Calculated properties

When YCo3NiSn (P2/m) is calculated with GGA-PBEsol, the energy of mixing from YNi4Sn and YCo4Sn in the Cmmm structure is 24.19 meV/atom, the Poisson's ratio (Hill average) is 0.289, the longitudinal speed of sound in a polycrystal is 5.234 km/s, the transverse speed of sound in a polycrystal is 2.853 km/s and the elastic Debye temperature is 386.7 K.